Simulation summary

AM05 run on PbZnSSe (space group #166) (remark: doubtful: it includes the strain energy of another functional's geometry) finished: formation energy from the elements = -0.5 eV/atom
DFT-r2SCAN run on ZrCo5Al2 (space group R-3m) (remark: doubtful) finished: formation energy from the elements = -0.3 eV/atom
BEEF-vdW run on Y2Hf3N4 (space group P-3m1) finished: density of electronic states g(E) within roughly 0.2 eV on either side of the Fermi level = 0.303 states/eV per atom
DFT (LDA) run on V2AlC MAX phase, -2.4% isotropic strain within the (11-20) plane finished: theoretical energy band gap = 0.0 eV; vs experiment: unstrained V2AlC (MAX phase, P63/mmc): band gap = 0 eV (a metal, no gap)
vdW-DF3-opt1 run on Pd2Si (space group #225) finished: bulk modulus B0 = 175 GPa
DFT-r2SCAN run on CdIn2SiO6 (space group #146) (remark: doubtful) finished: directionally averaged hole effective mass (harmonic mean) = 2.642 m_0
PET-OMAD-S (machine-learned potential) run on Cs2InBiI6 (space group #225), -1.5% isotropic strain within the (111) plane finished: strain energy = -1.089 meV atom⁻¹, average in-plane stress (tensile positive) = -0.101 GPa
r2SCAN+D3(BJ) run on C6H4S4 (space group #14), 6 GPa (remark: without LO-TO splitting) finished: highest Γ-point phonon frequency = 3267 1/cm